Computed values

With r²SCAN+rVV10 shifted to the HSE06 gap, we obtain for GaTeI7 (Pc, monoclinic) a computed onset above band gap of 0.13 eV, an onset of direct absorption at 10 per μm of 2.73 eV, a direct absorption at 589 nm of 0.00 per μm and an efficiency of an ideal solar cell 0.5 μm thick by direct absorption of 10.6 %.